DFT results

PbGe2H6 (C2/m, no. 12) / DFT (r2SCAN) / cell volume per atom: 13 Å³/atom
Pb2GeTe3 (Immm, no. 71), in the Sn2GeTe3 lattice / DFT (r2SCAN) / calculated direct gap Eg,dir: 0.531 eV
NbTi3P2 (I4mm) / PET-OMat-S (machine-learned potential) / enthalpy of formation: -1.0 eV per atom
PdS2Br6 (P-1) / rVV10 / enthalpy of formation: -0.4 eV per atom
MgCd4Zn2Te7 (Imm2, no. 44), ε_[100] = +2%, uniaxial / hybrid DFT (HSE06) / calculated bandgap energy: 1.8 eV
Ga4AlInN6 (Cmmm, no. 65), uniaxial [001] strain of +1.6%, laterally clamped / hybrid DFT (HSE06) (remark: without LO-TO splitting) / ω_max(Γ): 696 cm-1
CsH5P2O8 (P-1, no. 2), (100) in-plane biaxial strain of +3% / AM05 / calculated bandgap energy: 5.8 eV
Mn4SSe3 (Amm2, no. 38) / DFT (PBEsol) (remark: not the ground state) / magnetic moment per atom: 2.4 μB/atom